First-principles data

h-BN, boron–silicon defect pair (B$_{N}$–Si$_{B}$), at the measured lattice, charge 0, spin 1/2, about Cs symmetry, nucleus: N with 3 B at 1.44 to 1.45 Å, 2.92 Å from the atom with the most spin, mean of 2 alike by HSE06 → ¹⁴N HFC principal value A$_{ii}$ (lowest in magnitude) 4.75 MHz, nitrogen-14 hyperfine interaction tensor eigenvalue with the middle absolute value 4.85 MHz, ¹⁴N HFC tensor principal value of greatest magnitude 10.2 MHz, part of the ¹⁴N hyperfine constant a$_{iso}$ due to core-electron spin polarization -1.58 MHz
diffusion of Mg along the Σ9 (221)[1$\bar{1}$0] symmetric tilt grain boundary of fcc Rh by RPBE (remark: the same calculation in r2SCAN missed its lab check) → segregation energy referenced to the solute's lowest-energy site in bulk Rh (negative values favor segregation) -0.16 eV
alpha-quartz GeO2 (P3121), vacancy of Ge next to a vacancy of O, charge +1, spin 1/2, about C1 symmetry by DD-PBE0 on HSE06 geometries → total germanium spin population -0.01 electrons, total oxygen spin population 1.01 electrons
scission of surface-bound Mo(PF$_3$)$_6$ into surface-bound Mo(PF$_3$)$_5$ and PF$_3$ on Mo(110) predosed with O to 6.8 atoms/nm², simulation cell of 1.75 nm² in the surface plane by rev-vdW-DF2 (remark: this method missed its lab check on clean surfaces' barriers) → E$_{TS}$ − E$_{IS}$, with the adsorbed reactant as initial state 1.44 eV, apparent activation barrier, referenced to the gas-phase reactant 0.85 eV
Si (Fd$\bar{3}$m, no. 227), Si-site Zr at a perfect (undissociated) screw dislocation, Burgers vector 1/2⟨110⟩, line along ⟨110⟩, core structure: glide set, reconstructed with a double period, one defect per 15.4 Å of line by dielectric-dependent r²SCAN hybrid on r²SCAN geometries (remark: the same calculation in r2SCAN missed its lab check) → E$_b$ to the dislocation (q = 0, E$_b$ > 0 attractive) 1.92 eV
gas-phase conversion of IrF$_6$ to Ir(OOH)F$_5$ via protonolysis by H$_2$O$_2$ with release of HF by transition-state theory with Eckart tunneling on ωB97M-V//ωB97X-D3(BJ) (remark: this method missed its lab check on rates; needs a change of spin, so may be far slower; overstated, as the saddle lies below the reactants; strong spin-orbit coupling is left out) → log₁₀(k$_∞$/cm³ molecule⁻¹ s⁻¹) at 100 °C for the quartet pathway -11.3, log₁₀(k$_∞$/cm³ molecule⁻¹ s⁻¹) at 200 °C for the quartet pathway -11.5, log₁₀(k$_∞$/cm³ molecule⁻¹ s⁻¹) at 300 °C for the quartet pathway -11.6, log₁₀(k$_∞$/cm³ molecule⁻¹ s⁻¹) at 400 °C for the quartet pathway -11.6
Ni(EtCp)2 adsorbed on Al/Ni-terminated NiAl(110) precovered with 7.3 CH3 per nm², simulation cell of 1.64 nm² in the surface plane by optB88-vdW//rev-vdW-DF2 (remark: the same calculation in rev-vdW-DF2 missed its lab check on clean surfaces) → surface binding energy of the adsorbate, E$_b$ (negative if bound) -0.96 eV, change in adsorbate binding energy from the clean surface (positive = weakened, negative = strengthened) 0.18 eV
Si on Ga's site with added H near the interface of Si3N4 on the polar faces of GaN, depth 0.8 Å in the GaN, Ga-polar (0001) face against Si$_3$N$_4$, interface 1 by HSE06 (remark: one site in one model; one charge is only metastable; its depth differs with its charge; this method missed its lab check) → (+2/+1) charge transition level above the VBM of GaN 3.93 eV
4H-SiC (P6$_3$mc, no. 186), sulfur–nitrogen defect pair (S$_{C}$–N$_{i}$), 4H polytype, charge 0, spin 1/2, on the hexagonal site of C, about C1 symmetry, nucleus: C with 4 Si at 1.84 to 1.88 Å, 1.84 Å from the atom with the most spin by r²SCAN on HSE06 geometries (remark: this charge is never the stable one) → spin density integrated over the atom's Voronoi cell 0.036 electrons
amorphous mixed oxide of indium, gallium and zinc in the atomic proportions 4:1:1, Zn atom (bonded to 5 O at 2.00 to 2.20 Å), pristine, quenched model 6 by HSE06 on r²SCAN geometries (remark: such values missed their lab check; a learned potential made the glass) → electric quadrupole interaction constant C_Q(⁶⁷Zn) -12.3 MHz
amorphous InGaZnO4 of low density (4.75 g/cm³), O atom (bonded to 3 In; 2.42 Å from the defect) at two interstitial H from a split H2 (charge 0; as one H on metal and a hydroxyl; the metals nearest to either H are Zn at 1.9 Å, In at 1.9 Å, Ga at 2.4 Å, In at 2.5 Å and Zn at 3.2 Å) by r²SCAN (remark: not checked against measurements; a learned potential made the glass; with the core hole its sign may differ) → initial-state contribution to the O 1s binding energy shift from the average over O atoms in the defect-free film 0.82 eV, O 1s binding energy shift without final-state effects, relative to the same atom in the absence of the defect 0.59 eV
bimolecular gas-phase insertion step SiF$_2$ + MoF$_5$ → Mo(SiF$_3$)F$_4$ by ωB97X-D3(BJ) → reaction entropy change ΔS at 298 K and a pressure of 1 bar -168.1 J/(mol K), ZPE contribution to the enthalpy of reaction 8.8 kJ mol⁻¹
amorphous HfO$_2$ film on amorphous InGa$_3$Zn$_2$O$_8$, O atom (bonded to 3 Hf at 2.10 to 2.12 Å; 1.7 Å into the amorphous HfO2 from the interface) in a stack by r²SCAN ΔSCF on HSE06 geometries (remark: atoms' shifts narrowly missed their lab check; one small model of the interface) → O 1s XPS peak shift towards higher binding energy from the average position inside the amorphous HfO$_2$ 0.37 eV
amorphous mixed oxide of indium, gallium and zinc in the atomic proportions 10:1:1, Zn atom (bonded to 4 O; to 5 O without the defect; 2.92 Å from the defect) at an O vacancy (charge +2; the missing O was bonded to 2 In and 1 Ga; nearest metals Ga at 2.1 Å, In at 2.4 Å, In at 2.4 Å, Zn at 2.9 Å and In at 3.5 Å) by r²SCAN (remark: not checked against measurements; a learned potential made the glass; without the cell's charged background, about 0.2 eV higher per unit of positive charge; with the core hole its sign may differ) → initial-state contribution to the Zn 1s binding energy shift from the average over Zn atoms in the defect-free film -0.51 eV, Zn 1s binding energy shift without final-state effects, relative to the same atom in the absence of the defect -0.02 eV
amorphous mixed oxide of indium, gallium and zinc in the atomic proportions 1:3:2, Ga atom (bonded to 4 O; 3.85 Å from the defect) at interstitial H (charge +1; as a hydroxyl; nearest metals Zn at 2.4 Å, In at 2.5 Å, Zn at 2.6 Å, Ga at 2.8 Å and Zn at 3.5 Å) by LAK on r²SCAN geometries (remark: such values missed their lab check; a learned potential made the glass) → nuclear quadrupole coupling constant C_Q of ⁷¹Ga 20.3 MHz
wurtzite AlN, technetium-for-aluminum substitution (Tc$_{Al}$), charge -2, spin 2, about Cs symmetry, nucleus: N with 3 Al at 1.81 to 1.82 Å and 1 Tc at 2.28 Å, 2.28 Å from the atom with the most spin, mean of 2 alike by HSE06 → net p-electron spin within the atom's projector augmented-wave sphere 0.040 electrons